Calculated properties

monoclinic CaY5N6 (space group C2/m)
functional: r2SCAN
L* (CIELAB colour): 53
a* value: 0.00
yellowness (b*): 2
C*: 2

monoclinic Ga4Sn (space group C2/m)
functional: r2SCAN
L* (CIELAB colour): 90
a* value: 2
yellowness (b*): 2
C*: 2

tetragonal NbAu3Zn2 (space group P4/mmm)
functional: r2SCAN
L* (CIELAB colour): 78
a* value: 3
yellowness (b*): 1
C*: 3

Ca2YMg3 (space group P4/mmm)
functional: r2SCAN
L* (CIELAB colour): 78
a* value: 2
yellowness (b*): 2
C*: 3

tetragonal SrMgRhGe2 (space group I-4m2)
functional: r2SCAN
L* (CIELAB colour): 70
a* value: -3
yellowness (b*): -8
C*: 8

LaRhCu (space group Imma)
functional: r2SCAN
L* (CIELAB colour): 78
a* value: -1
yellowness (b*): -2
C*: 2

tetragonal CoAgAl2 (space group P4/mmm)
functional: r2SCAN
L* (CIELAB colour): 74
a* value: 0.00
yellowness (b*): 2
C*: 2

tetragonal MnNiCu2 (space group P4/mmm)
functional: r2SCAN
L* (CIELAB colour): 82
a* value: 0.00
yellowness (b*): 0.00
C*: 0.00

LuPt2Si (space group Pnma)
functional: r2SCAN
L* (CIELAB colour): 75
a* value: 0.00
yellowness (b*): 1
C*: 1

tetragonal Ta2Ru5GaB2 (space group P4/mbm)
functional: r2SCAN
L* (CIELAB colour): 77
a* value: -1
yellowness (b*): 1
C*: 1

Heusler Ni2VAl
functional: r2SCAN
L* (CIELAB colour): 79
a* value: -5
yellowness (b*): -6
C*: 7

cubic GdPd3 (space group Pm-3m)
functional: r2SCAN
L* (CIELAB colour): 74
a* value: -1
yellowness (b*): -10
C*: 10